Computed values

## Al7BN8 in Cm, Pb on B's site, an ordered alloy
r2SCAN results
Bader charge of the Pb atom in charge state +1: 1.62 e
Bader charge of the Pb atom in charge state 0: 1.27 e
Bader charge of the Pb atom in charge state -1: 1.00 e